Computed values

Task: estimate the r²SCAN+rVV10 result for Zr₃In₂C₂Bi₂ (space group R-3m).
Answer: computed band gap 0.00 eV